Task: estimate the PBEsol result for the (001) face of PbWS4 [I41/a] (15.5 Å thick film).
Answer: mean distance to the nearest neighbour 2.310 Å, distance between the film's outermost nuclei 14.14 Å and shortest distance between two atoms 2.183 Å

Task: estimate the PBEsol result for the (010) face of FeNiB [Ima2] (5.0 Å thick film).
Answer: mean distance to the nearest neighbour 2.001 Å, distance between the film's outermost nuclei 4.064 Å and shortest distance between two atoms 1.938 Å

Q: What does r2SCAN give for the (001) face of ordered CoGe0.5Si0.5 [P21] (4.5 Å thick film)?
A: The mean distance to the nearest neighbour is 2.270 Å, the distance between the film's outermost nuclei is 3.701 Å and the shortest distance between two atoms is 2.201 Å.

Task: estimate the PBEsol result for a thin (101)-oriented layer of PtPd (~14 Å slab cut parallel to {111} of the cubic parent structure, with Ru occupying the outermost Pt sites).
Answer: mean distance to the nearest neighbour 2.668 Å, height between the outermost atoms 11.32 Å and distance from a replaced site to the nearest atom of the rest of the film 2.563 Å

Task: estimate the PBEsol result for the (111) face of face-centered cubic Pd (11.2 Å thick film).
Answer: mean distance to the nearest neighbour 2.734 Å, distance between the film's outermost nuclei 8.941 Å and shortest distance between two atoms 2.731 Å

Q: What does PBE+D3(BJ) give for a 2D slab of ordered GaTe0.5Se0.5 [R3m] (3L)?
A: The mean distance to the nearest neighbour is 2.518 Å, the height between the outermost atoms is 21.18 Å and the mean spacing of the layers is 8.136 Å.

Q: What does PBEsol give for the (100) face of RbAuO2 [Cmcm] (4.7 Å thick film)?
A: The mean distance to the nearest neighbour is 2.167 Å, the distance between the film's outermost nuclei is 2.780 Å and the shortest distance between two atoms is 2.000 Å.

Task: estimate the PBE result for a 2D slab of ordered Sn0.5Si0.25Ge0.25Se2.
Answer: mean distance to the nearest neighbour 2.568 Å, height between the outermost atoms 3.140 Å, lattice constant a 7.443 Å, lattice constant b 12.93 Å, mean distance from Ge to its 6 nearest neighbours 2.623 Å and mean distance from Si to its 6 nearest neighbours 2.524 Å

Q: What does PBEsol give for the (110) face of pyrite-type ZnSe2 (6.6 Å thick film)?
A: The mean distance to the nearest neighbour is 2.434 Å, the distance between the film's outermost nuclei is 6.384 Å and the shortest distance between two atoms is 2.401 Å.

Task: estimate the PBEsol result for the (10-10) face of AuCdSn2 [P-3m1] (3.9 Å thick film).
Answer: mean distance to the nearest neighbour 2.777 Å, distance between the film's outermost nuclei 2.249 Å and shortest distance between two atoms 2.769 Å

Task: estimate the LDA result for the (100) face of RuGa3 [P42/mnm] (16.0 Å thick film).
Answer: mean distance to the nearest neighbour 2.426 Å, distance between the film's outermost nuclei 14.35 Å and shortest distance between two atoms 2.383 Å

Q: What does r2SCAN give for the (001) face of orthorhombic PtGe (12.1 Å thick film)?
A: The mean distance to the nearest neighbour is 2.483 Å, the distance between the film's outermost nuclei is 11.35 Å and the shortest distance between two atoms is 2.445 Å.

Q: What does PBEsol give for the (11-20) surface of Ge5Si3C2 [R3m] (7.2 Å film)?
A: The mean distance to the nearest neighbour is 2.117 Å, the distance between the film's outermost nuclei is 6.788 Å and the shortest distance between two atoms is 1.840 Å.

Task: estimate the PBE result for the (100) face of Li3PS4 [I-42m] (8.4 Å thick film).
Answer: mean distance to the nearest neighbour 2.171 Å, distance between the film's outermost nuclei 8.197 Å and shortest distance between two atoms 2.024 Å

Q: What does PBE give for the (101) face of GeCu2O4 [I-42m] (4.1 Å thick film)?
A: The mean distance to the nearest neighbour is 1.806 Å, the distance between the film's outermost nuclei is 2.833 Å and the shortest distance between two atoms is 1.784 Å.

Q: What does PBEsol give for the (010) surface of Ga3Al2P4As [Cm] (7.8 Å film)?
A: The mean distance to the nearest neighbour is 2.343 Å, the distance between the film's outermost nuclei is 6.460 Å and the shortest distance between two atoms is 2.318 Å.

Task: estimate the PBEsol result for the (11-20) face of CdHgZnSe3 [P3m1] (8.4 Å thick film).
Answer: mean distance to the nearest neighbour 2.502 Å, distance between the film's outermost nuclei 7.075 Å and shortest distance between two atoms 2.387 Å

Task: estimate the r2SCAN result for the (100) face of SiO2 [P21] (13.0 Å thick film).
Answer: mean distance to the nearest neighbour 1.590 Å, distance between the film's outermost nuclei 10.77 Å and shortest distance between two atoms 1.529 Å

Q: What does PBE give for the (110) face of bcc Au (7.0 Å thick film)?
A: The mean distance to the nearest neighbour is 2.859 Å, the distance between the film's outermost nuclei is 4.667 Å and the shortest distance between two atoms is 2.859 Å.

Task: estimate the PBE result for the (010) face of ordered W0.75Mo0.25 [Cmmm] (6.7 Å thick film).
Answer: mean distance to the nearest neighbour 2.688 Å, distance between the film's outermost nuclei 4.351 Å and shortest distance between two atoms 2.683 Å

Q: What does PBEsol give for the (10-10) face of BaTaS3 [P63/mmc] (17.6 Å thick film)?
A: The mean distance to the nearest neighbour is 2.630 Å, the distance between the film's outermost nuclei is 15.90 Å and the shortest distance between two atoms is 2.453 Å.

Q: What does PBEsol give for the (010) surface of Hf2Zr3C2N3 [Immm] (4.6 Å film)?
A: The mean distance to the nearest neighbour is 2.194 Å, the distance between the film's outermost nuclei is 2.436 Å and the shortest distance between two atoms is 2.123 Å.

Task: estimate the PBEsol result for the (110) surface of D03 Fe3Ga [Fm-3m] (8.0 Å film).
Answer: mean distance to the nearest neighbour 2.427 Å, distance between the film's outermost nuclei 6.626 Å and shortest distance between two atoms 2.383 Å

Task: estimate the PBEsol result for a 2D slab of HfSe3.
Answer: mean distance to the nearest neighbour 2.545 Å, height between the outermost atoms 6.120 Å, lattice constant a 3.695 Å, lattice constant b 5.324 Å and mean distance from Hf to its 8 nearest neighbours 2.741 Å

Task: estimate the PBE result for the (100) face of ordered PdGe0.5Si0.5 [Pmn21] (6.9 Å thick film).
Answer: mean distance to the nearest neighbour 2.432 Å, distance between the film's outermost nuclei 5.174 Å and shortest distance between two atoms 2.367 Å

Q: What does PBEsol give for the (10-10) surface of CrMnTe2 [P-3m1] (3.5 Å film)?
A: The mean distance to the nearest neighbour is 2.745 Å, the distance between the film's outermost nuclei is 2.251 Å and the shortest distance between two atoms is 2.742 Å.

Q: What does PBE+D3(BJ) give for a sheet of PbSn2O3 [P21/m] (2 layers)?
A: The mean distance to the nearest neighbour is 2.221 Å, the height between the outermost atoms is 7.448 Å and the mean spacing of the layers is 4.924 Å.

Q: What does PBE+D3(BJ) give for a 2D slab of SrZrTe6 [Amm2] (2L)?
A: The mean distance to the nearest neighbour is 3.065 Å, the height between the outermost atoms is 21.84 Å and the mean spacing of the layers is 12.66 Å.

Task: estimate the PBE result for the (11-20) face of ordered Hg0.5Mg0.5Se0.5Te0.5 [R3m] (9.0 Å thick film).
Answer: mean distance to the nearest neighbour 2.656 Å, distance between the film's outermost nuclei 7.719 Å and shortest distance between two atoms 2.550 Å

Task: estimate the PBEsol result for the (110) surface of Ag2CoSn [F-43m] (9.0 Å film).
Answer: mean distance to the nearest neighbour 2.667 Å, distance between the film's outermost nuclei 7.304 Å and shortest distance between two atoms 2.579 Å

Task: estimate the rev-vdW-DF2 result for a 2D slab of ordered GeTe0.5Se0.5 [Pmc21] (1 monolayer).
Answer: mean distance to the nearest neighbour 2.622 Å, height between the outermost atoms 2.830 Å, lattice constant a 4.079 Å and lattice constant b 4.343 Å

Task: estimate the PBE+D3(BJ) result for a sheet of α-SnO [P4/nmm] (2 layers).
Answer: mean distance to the nearest neighbour 2.244 Å, height between the outermost atoms 7.167 Å and mean spacing of the layers 4.817 Å